Calculated properties

crystal; system; method; remark; ⁶⁷Zn NQCC (C_Q) [MHz]
a-In-Zn-O (cation ratio In:Zn = 1:2); "Zn atom (bonded to 4 O; 3.60 Å from the defect) at an O vacancy (charge +2; the missing O was bonded to 1 In and 3 Zn; nearest metals Zn at 1.9 Å, Zn at 2.3 Å, In at 2.3 Å, Zn at 2.6 Å and Zn at 2.9 Å)"; LAK on r²SCAN geometries; "such values missed their lab check; a learned potential made the glass; the sign means little, as η is near 1"; 22.3
a-In-Zn-O (cation ratio In:Zn = 1:5); "Zn atom (bonded to 4 O; 3.58 Å from the defect) at an O vacancy holding one H (charge +1; as H on metal; the missing O was bonded to 2 In and 2 Zn; nearest metals Zn at 1.9 Å, In at 2.2 Å, In at 2.4 Å, Zn at 2.7 Å and Zn at 3.6 Å)"; HSE06 on r²SCAN geometries; "such values missed their lab check; a learned potential made the glass"; 15.9